Computed values

dimer-reconstructed Si(100)-(2×1) surface with each dimer atom capped by one F, etch step Br(g) → Br (on its neighbour Si), with the surface's Si-Si parted (the first reaction of Br• near the Si-Si dimer bond of (*Si)2(*SiF)SiF), 1.18 nm² cell | r²SCAN+rVV10 (remark: the path was followed in a higher electronic state; without the halogen atom's spin-orbit coupling) | zero-point correction to the reaction energy (from the separated reactants to the product) 0.01 eV